First-principles data

We ran PBEsol+SOC on C15 Al2Pu and found that its maximum spin magnetic moment on a single atom is 4.541 μ_B and its maximum absolute site-resolved orbital moment m_orb is 2.394 μ_B.

When O substituting for N (site 1 of 4) in GaAl4BN6 (space group P3) (1 in 18) is calculated with rSCAN (remark: doubtful: it includes the strain energy of another functional's geometry), the substitution energy E_sub is -0.28 eV.

When Al2Fe3 (space group No. 43) is calculated with r2SCAN, the near-Fermi-level density of states (DOS, window half-width ≈ 0.2 eV) is 0.522 states/eV per atom, the spin polarization P close to the Fermi level is -51.74 % and the maximum spin magnetic moment on a single atom is 2.486 μ_B.

We ran r2SCAN+rVV10 on a neutral Sc vacancy (site 4 of 4) in Sc4InAl2N7 (space group Cm) (42-atom cell, from the pure elements) and found that its formation energy E_f is 9.49 eV.

When a neutral H interstitial in Na2SrPbCl6 (space group R3) (40-atom cell, from the pure elements) is calculated with r2SCAN+rVV10 (remark: doubtful: it includes the strain energy of another functional's geometry), the formation energy E_f is 2.78 eV.

We ran HSE06 on the (010) face of ZrO2 (space group No. 12) (11.8 Å film) and found that its E_surf is 1.37 J/m2. As measured, ZrO2 (phase not stated) has a mean surface energy of 0.6 J/m².

We ran r2SCAN on the (110) face of AgY3Mg2 (space group No. 123) (10.4 Å film) and found that its average nearest-neighbor distance is 3.126 angstrom, its film thickness t from the outermost nuclear positions is 8.051 angstrom and its shortest interatomic distance is 2.997 angstrom.

We ran MACE-MPA-0 (machine-learned potential) on the neutral O interstitial in CaCs2Se2 (space group No. 15) (30-atom cell, from the pure elements) and found that its formation energy E_f is -1.66 eV.

We ran TM on the (001) face of In2S2Se (space group No. 15) (14.9 Å film) (remark: doubtful: it includes the strain energy of another functional's geometry) and found that its E_surf is 0.19 J/m2.

We ran PBEsol on Zn4Au5Ti (space group No. 123) (remark: doubtful: two programs disagree under PBEsol) and found that its near-Fermi-level density of states (DOS, window half-width ≈ 0.4 eV) is 0.405 states/eV per atom and its maximum spin magnetic moment on a single atom is 0.627 μ_B.

We ran PBEsol+DMFT on the (110) face of NiAuSb (space group No. 216) (4.2 Å film) and found that its long-time d-shell moment in the paramagnet (maximum over sites) is 0.137 μ_B, its largest equal-time local magnetic moment of any d shell is 0.974 μ_B and its quasi-particle mass in units of the bare band mass is 1.313.

We ran PBEsol on Cd2Si (space group No. 225) and found that its near-Fermi-level density of states (DOS, window half-width ≈ 0.4 eV) is 0.252 states/eV per atom.